crystal & case & method & height of the silicon atom over the uppermost atoms of the pristine surface [angstrom] & minimum Si–W interatomic distance [angstrom] & Bader effective charge of Si [e] \\
\hline
Si_ad on the (100) face of W & lowest-energy site at a coverage of 1.2 Si/nm² & rev-vdW-DF2 & 1.20 & 2.56 & -0.49 \\